Simulation summary

1. RuNi2Al3 (P4/mmm): r2SCAN+SOC average DOS within approximately ±0.2 eV of the Fermi level 0.337 states/eV per atom
2. Sn2Au2Co (P3m1): r2SCAN+SOC average DOS within approximately ±0.2 eV of the Fermi level 0.444 states/eV per atom